DFT results

* tetragonal ordered PtGe0.5Si0.5 in P4/mmm, constrained to the Ni2GeSi lattice: DFT-r2SCAN near-Fermi-level density of states (DOS, window half-width ≈ 0.2 eV) 0.314 states/eV per atom, Fermi velocity averaged over the Fermi surface 9.141 10⁵ m/s
* orthorhombic Re3Ga in Cmcm: DFT-PBEsol near-Fermi-level density of states (DOS, window half-width ≈ 0.2 eV) 0.550 states/eV per atom
* rhombohedral RuCo3GeSi3 in R3, [11-20] axis strained by +1.6%, remaining dimensions unchanged: DFT-PBE near-Fermi-level density of states (DOS, window half-width ≈ 0.2 eV) 0.580 states/eV per atom, near-E_F spin polarization -55.70 %, largest local spin magnetic moment μ_spin 0.317 μ_B, ΔE vs. the undeformed cell 2.903 meV atom⁻¹, σ (uniaxial, tension positive) 4.744 GPa
* tetragonal Zr4CoAg in I422: DFT-PBE near-Fermi-level density of states (DOS, window half-width ≈ 0.2 eV) 1.302 states/eV per atom